DFT results

Compound & Symmetry & System & Theory & Length of lattice vector a [angstrom] & Length of lattice vector b [angstrom] & c lattice constant [angstrom] & Doped-site bond distance d_avg, averaged over the 4 nearest neighbours [angstrom] & Relative change in volume per atom [%] \\
\hline
SiC & Cmc21 & In substituting for Si (site 2 of 2), under +2% of biaxial strain in the (11-20) plane, 6.25% In & PBEsol & 3.098 & 5.441 & 10.28 & 2.126 & 0.983 \\